DFT results

According to r²SCAN, Ge1 Ni1 Pd1 Si1 [P2_1/m, monoclinic] (remark: doubtful: it includes the strain energy of another functional's geometry) has a formation energy per atom of -0.4 eV atom⁻¹.
At the WC level, Al2 Ga2 Ge1 O8 [C2/m, monoclinic] (remark: doubtful: it includes the strain energy of another functional's geometry) shows a formation energy per atom of -2.3 eV atom⁻¹.
At the PET-OMat-S (machine-learned potential) level, NiSnSb2 (nickel tin antimonide) [R3m, rhombohedral] shows a formation energy per atom of 0.1 eV atom⁻¹.
According to revPBE, As2 Ga10 P1 Sb7 [Pm, monoclinic] (remark: doubtful: it includes the strain energy of another functional's geometry) has a formation energy per atom of -0.2 eV atom⁻¹.
According to PBEsol, ScInAl2N4 [Imma] has a formation energy per atom of -1.1 eV atom⁻¹.
According to PBEsol, IrAgTe4 (iridium silver telluride) [P2_1/c, monoclinic] has a formation energy per atom of -0.2 eV atom⁻¹.
At the PBEsol level, Ce2NiSi3 [P-6m2] shows a formation energy per atom of -0.7 eV atom⁻¹.
At the PBEsol level, As1 Ga3 In3 P5 [Cm, monoclinic] shows a formation energy per atom of -0.3 eV atom⁻¹.